DFT results

the gas-phase reaction ZnCl(NEtMe) → ZnCl + NEtMe was studied in a collision-limit estimate on ωB97M-V//PBE0-D3(BJ) (remark: not checked against measurements), where its upper-bound log10 k(p→∞) at 200 °C, with k in s⁻¹ equals -12.5, its upper-bound log10 k(p→∞) at 300 °C, with k in s⁻¹ equals -7.0 and its upper-bound log10 k(p→∞) at 400 °C, with k in s⁻¹ equals -3.2.
the gas-phase reaction Ga(SiMe3)Cl2 → GaCl2 + SiMe3 was studied in a collision-limit estimate on r²SCAN-D4//PBE0-D3(BJ) (remark: not checked against measurements), where its upper-bound log10 k(p→∞) at 200 °C, with k in s⁻¹ equals -13.3, its upper-bound log10 k(p→∞) at 300 °C, with k in s⁻¹ equals -7.8 and its upper-bound log10 k(p→∞) at 400 °C, with k in s⁻¹ equals -3.9.